Simulation summary

At the r2SCAN meta-GGA level, NbK₂S₃ (space group C2/m, monoclinic) shows an enthalpy of formation of -1.40 eV/atom.
At the r2SCAN meta-GGA level, Th₃As₂ (space group Pnma, orthorhombic) (spin-paired calculation) shows an enthalpy of formation of -1.10 eV/atom.